First-principles data

r2SCAN+D3(BJ) predicts that ordered In0.5Ga0.5Te0.5S0.5 (R3m) (ordered Cm structure with 100% unlike-atom pairs) has a total energy minus that of the Pm configuration in which 100% of pairs are unlike of -21.16 meV/atom.